With rev-vdW-DF2, we obtain for CHOH adsorbed on Ru(10-15) precovered with 8.9 CO per nm² (1.35 nm² cell) (remark: the search may have missed a lower arrangement of the layer) a shortest bond from adsorbate C to surface Ru of 2.08 Å, a shortest bond from adsorbate O to surface Ru of 2.22 Å, a C-H bond length within the adsorbate of 1.10 Å, a C-O bond length within the adsorbate of 1.41 Å and a O-H bond length within the adsorbate of 0.99 Å.